{"compound": "clean (0001) surface of ruthenium", "system": "reaction HfCp2Cl2 → Hf(C5H5)2Cl* + Cl* (HfCp2Cl2 = dichlorobis(cyclopentadienyl)hafnium) at a full inhibitor layer of bis(dimethylamino)dimethylsilane (bound by SiMe2(NMe2)2 → SiC6H17N2* + ½ H2; 1.9 per nm²), slab cell with a surface area of 1.57 nm²", "method": "r2SCAN+rVV10", "remark": "an unconfirmed saddle; its electronic state is in doubt; the inhibitors move aside, over an unknown barrier", "Bader charge of the reacting Ru atom at the transition state [e]": 0.08, "Bader charge of the reacting Hf atom at the transition state [e]": 1.90, "Bader charge of the reacting Cl atom at the transition state [e]": -0.64}